Computed values

crystal; system; method; remark; result
chlorine-covered germanium (111) surface; "reaction H2(g) + Cl* → H* + HCl(g) (exchange with a surface group; the two bonds swap partners) at a surface Ge atom, lateral cell area of 1.25 nm²"; r²SCAN+rVV10; -; H-Ge bond length of the newly formed bond in the product 1.53 Å
otherwise clean Ge(001)-(2×1) surface; "reaction PH2* → PH* + H* (decomposition of an adsorbed fragment; the group's H moves to a surface Ge atom that is three or more bonds from its site, and its P atom bonds to a surface Sn atom that is bonded to its site) at the two atoms of one dimer (Ge-PH2 and Sn-H), lateral cell area of 2.56 nm²"; r²SCAN+rVV10; -; "H-Ge bond length of the newly formed bond in the product 1.55 Å; P-Sn bond length of the newly formed bond in the product 2.57 Å"
otherwise bare Si0.5Ge0.5(001)-2×1 surface, biaxially strained by −2.0% to match the in-plane lattice of Si; "reaction BH* → B* + H* (decomposition of an adsorbed fragment; the group's H moves to a surface Ge atom that is bonded to its site) bridging neighbouring atoms of two dimers in one row (Si and Si), lateral cell area of 2.36 nm²"; r²SCAN+rVV10; "one random arrangement of the alloy; the reference surface relaxed to a lower form; the surface rearranged as it relaxed"; H-Ge bond length of the newly formed bond in the product 1.54 Å